* Sn$_2$CuAu (space group P$\bar{3}$m1), neutral point defect V$_{Au}$ (next to 2 Au and 6 Sn), 36-atom cell, from the pure elements: r²SCAN+D3(BJ)-ATM formation energy 0.54 eV
* BaMgAuZn (space group R3m), neutral Mg-on-Au antisite, 32-atom cell, from the pure elements: r2SCAN formation energy 1.79 eV